Simulation summary

Pd7Y (space group Fm-3m), V_Y (q = 0) defect, 32-atom simulation cell by r2SCAN -> mean outward NN displacement Δr around the defect -0.078 Å, maximum host-atom displacement 0.078 Å
SnPbSe2 (space group P-1), Pb_Sn (q = 0) defect (site 1 of 2), 24-atom simulation cell by PBEsol -> mean outward NN displacement Δr around the defect 0.048 Å, maximum host-atom displacement 0.052 Å
SnPb4Se5 (space group C2/m), Sn_Pb (q = 0) defect (site 2 of 2), 30-atom simulation cell by r2SCAN -> mean outward NN displacement Δr around the defect -0.046 Å, maximum host-atom displacement 0.046 Å
GaNiPdSc (space group F-43m), Sc_Pd (q = 0) defect, 32-atom simulation cell by r2SCAN -> mean outward NN displacement Δr around the defect 0.089 Å, maximum host-atom displacement 0.099 Å
GaFeRuHf (space group F-43m), V_Fe (q = 0) defect, 32-atom simulation cell by r2SCAN -> mean outward NN displacement Δr around the defect -0.087 Å, maximum host-atom displacement 0.158 Å
Zn5Cd5S8Se2 (space group Cm), V_Zn (q = 0) defect (site 2 of 5), 40-atom simulation cell by r2SCAN -> mean outward NN displacement Δr around the defect 0.055 Å, maximum host-atom displacement 0.149 Å
FeZr2Sc (space group P4mm), V_Zr (q = 0) defect (14-fold site), 32-atom simulation cell by r2SCAN -> mean outward NN displacement Δr around the defect 0.026 Å, maximum host-atom displacement 0.071 Å
Ni5CoMn2 (space group P4/mmm), V_Mn (q = 0) defect (next to 12 Ni), 32-atom simulation cell by r2SCAN -> mean outward NN displacement Δr around the defect -0.048 Å, maximum host-atom displacement 0.050 Å
TlAgI2 (space group I4/mcm), V_Tl (q = 0) defect, 32-atom simulation cell by r2SCAN -> mean outward NN displacement Δr around the defect -0.035 Å, maximum host-atom displacement 0.286 Å
Al4PtFe3 (space group P4/mmm), Pt_Fe (q = 0) defect (site 2 of 3), 32-atom simulation cell by PBEsol -> mean outward NN displacement Δr around the defect 0.068 Å, maximum host-atom displacement 0.069 Å
Pd5RuGeSi2 (space group Amm2), V_Si (q = 0) defect, 36-atom simulation cell by r2SCAN -> mean outward NN displacement Δr around the defect 0.002 Å, maximum host-atom displacement 0.717 Å
V3Ta4 (space group P6/mmm), v_Ta (q = 0) defect (15-fold site), 28-atom simulation cell by r2SCAN -> mean outward NN displacement Δr around the defect 0.033 Å, maximum host-atom displacement 0.149 Å